[r2SCAN-D4//ωB97M-V] gas-phase reaction WOBr4 + NH3 → WOBr3(NH2) + HBr (remark: not checked against measurements; the program warned about an electronic state; the barrier from the reactants' complex may be much higher): Δ‡H (one step, 298 K, from separated reactants) = 45.4 kJ mol⁻¹
[PBE0-D3(BJ)] gas-phase reaction B(NEtMe)3 + H2O → B(NEtMe)2(OH) + HNEtMe (remark: not checked against measurements; the barrier from the reactants' complex may be much higher): Δ‡H (one step, 298 K, from separated reactants) = 96.6 kJ mol⁻¹, entropic term ΔS‡ of the one-step barrier at 298 K and 1 bar, measured from separated reactants = -148 J/(mol K)
[ωB97M-V//ωB97X-D3(BJ)] gas-phase reaction MoO2Br2 + cyclo[NHSiH2NHSiH2] → MoO2(cyclo[NSiH2NHSiH2])Br + HBr, second reactant: a molecular model of a silazane ring of two Si; surface modeled: silicon nitride (remark: not checked against measurements; a structure keeps a stray imaginary mode): activation enthalpy ΔH‡ at 298 K for the singlet pathway from isolated reactants = 50.9 kJ mol⁻¹
[r2SCAN-D4//ωB97X-D3(BJ)] the gas-phase oxygen transfer MoO3 + CO → MoO2 + CO2 (remark: the same calculation in ωB97M-V missed its lab check on activation energies): 298 K activation enthalpy for the triplet channel measured from the separated-reactant asymptote = 138.7 kJ mol⁻¹
[PBE0-D3(BJ)] gas-phase reaction Sb(OEt)3 + H2O → Sb(OH)(OEt)2 + EtOH (remark: not checked against measurements; the barrier from the reactants' complex may be much higher): Δ‡H (one step, 298 K, from separated reactants) = 33.0 kJ mol⁻¹, entropic term ΔS‡ of the one-step barrier at 298 K and 1 bar, measured from separated reactants = -167 J/(mol K)
[ωB97M-V] gas-phase reaction In(OiPr) → InH + Me2CO (remark: not checked against measurements; the saddle lies below the separated products): enthalpy of activation at 298 K (one step) = 115.9 kJ mol⁻¹, one-step Gibbs energy of the transition state relative to the reactants at 298 K and 1 bar = 121 kJ mol⁻¹, one-step Gibbs energy of the transition state relative to the reactants at 500 K and 1 bar = 123 kJ mol⁻¹, one-step Gibbs energy of the transition state relative to the reactants at 700 K and 1 bar = 125 kJ mol⁻¹, Δ‡S (one step, 298 K, 1 bar) = -17 J/(mol K)
[r2SCAN+rVV10//PBE0-D3(BJ)] gas-phase reaction Al(C2H5)2(acac) → Al(CH3C(O)CHC(CH2)O)(C2H5) + C2H6, acac: acetylacetonate (remark: the same calculation in ωB97M-V missed its lab check on main-group barriers): activation enthalpy at 298 K (one step) = 204.2 kJ mol⁻¹
[ωB97M(2)//ωB97M-V] gas-phase reaction SrCp2 + NH3 → SrCp(NH2) + CpH (remark: not checked against measurements; the saddle lies below the separated products; the barrier from the reactants' complex may be much higher): Δ‡H (one step, 298 K, from separated reactants) = 96.7 kJ mol⁻¹
[r2SCAN-D4//ωB97X-D3(BJ)] gas-phase reaction between Si2H6 and atomic H yielding SiH3SiH2 and H2 by abstraction (remark: the same calculation in ωB97M-V missed its lab check on activation energies): Δ‡H at 298 K (doublet PES, referenced to separated reactants) = -13.4 kJ mol⁻¹
[CCSD(T)//ωB97X-D3(BJ)] gas-phase silylation reaction TaF5 + SiH4 → Ta(SiH3)F4 + HF (remark: not checked against measurements; its basis overbinds saddles with such heavy atoms, so the barrier is probably too low): activation enthalpy ΔH‡ at 298 K for the singlet pathway from isolated reactants = 185.8 kJ mol⁻¹
[PBE0-D3(BJ)] gas-phase reaction SnMe3(OMe) → SnHMe3 + HCHO (remark: not checked against measurements): enthalpy of activation at 298 K (one step) = 205.3 kJ mol⁻¹, Δ‡S (one step, 298 K, 1 bar) = -14 J/(mol K)
[CCSD(T)//ωB97X-D3(BJ)] protonolysis reaction RhCl(CO)2 + (CH3)2NNH2 → Rh(CH3N(CH3)NH)(CO)2 + HCl in the gas phase (remark: the same calculation in ωB97M-V missed its lab check on activation energies; the saddle lies below the separated products; its basis overbinds saddles with such heavy atoms, so the barrier is probably too low): activation enthalpy ΔH‡ at 298 K for the singlet pathway from isolated reactants = -58.5 kJ mol⁻¹